Calculated properties

Crystal	Space group	System	Functional	Remark	¹⁴N quadrupole coupling constant e²qQ/h [MHz]	Voronoi spin population of the atom [electrons]
wurtzite AlN	-	complex formed by boron replacing aluminum and carbon replacing nitrogen, charge 0, spin 1/2, about C1 symmetry, nucleus: N with 1 B at 1.66 Å and 3 Al at 1.91 to 1.92 Å, 2.66 Å from the atom with the most spin	r2SCAN on HSE06 geometries	-	1.54	0.040
wurtzite GaN	P6₃mc, #186	complex formed by indium replacing gallium and a missing nitrogen atom, charge 0, spin 1/2, about Cs symmetry, nucleus: N with 4 Ga at 1.94 to 1.96 Å, 1.95 Å from the atom with the most spin, mean of 2 alike	r2SCAN on HSE06 geometries	-	0.35	0.023
h-BN	-	complex formed by carbon replacing nitrogen and a missing boron atom, at the measured lattice, charge -1, spin 1/2, about C1 symmetry, nucleus: N with 3 B at 1.44 to 1.47 Å, 2.79 Å from the atom with the most spin	r2SCAN on HSE06 geometries	a lower, rearranged state exists	-0.59	0.031